crystal & system & theory & remark & result \\
\hline
adsorbate-free amorphous Al2O3 & ligand transfer O* + TiF4 → O-TiF3* + F*, which hands F to a top Al atom (originally bonded to 3 O), simulation cell with a 1.11 nm² cross-section parallel to the surface & HSE06-D3(BJ)//r2SCAN+rVV10 & not checked against measurements; a higher saddle may lie on the way; includes a rearrangement of the surface; one patch of a glass that a learned potential made & activation energy of the reverse reaction 0.62 eV \\
α-cristobalite SiO2(101) with 4.9 single silanols per nm² & etch step (*NH)SiF(CH3)2 + HCl(g) → *NH2 + SiClF(CH3)2(g) (HCl breaking the last Si-N back bond), 1.63 nm² cell & HSE06-D3(BJ)//r2SCAN+rVV10 with a CCSD(T) cluster correction & r2SCAN+rVV10 missed its lab check on barriers; a higher saddle may lie on the way; the saddle covers only a later part of the step; the saddle covers only part of the step & reverse barrier from the adsorbed products 0.71 eV \\
Si₂Ge-back-bonded Ge dangling bond near the interface of SiO2 with strain-free Si0.75Ge0.25(001) & 1.4 Å into the Si0.75Ge0.25 from interface 1, total charge +1, reaction: Ge-H + H in a bond of the channel → bare Ge + H2 & HISS & one path at one site in one model; the same calculation in HSE06 missed its lab check & reverse reaction barrier 0.90 eV \\
Si dangling bond (three C back bonds) near the interface of SiO2 with the polar faces of 4H-SiC & 0.8 Å into the 4H-SiC from interface 1, the Si face, (0001), of 4H-SiC against SiO2, total charge 0, reaction: Si• + H2S → Si-SH + H & RPBE & one path at one site in one model; the end is hardly a minimum; more than one step, with one saddle converged; not checked against measurements & reverse reaction barrier 0.05 eV \\
H-covered Si0.5Ge0.5(100) surface (2×1, 1 H on each dimer atom) & etch step (*Si)GeF3 + HF(g) → *SiH + GeF4(g) (HF breaking the last Ge-Si back bond; once the site has reacted with 2 HF), reaction site: Ge, initial bonds to F: 1.73, 1.75 and 1.75 Å, to Si: 2.39 Å, bond broken: 2.39 Å, cell area: 1.22 nm² & rev-vdW-DF2//r2SCAN+rVV10 & r2SCAN+rVV10 missed its lab check on barriers; may include the relief of strain in an etched pit; one random arrangement of the alloy & reverse barrier from the adsorbed products 1.63 eV \\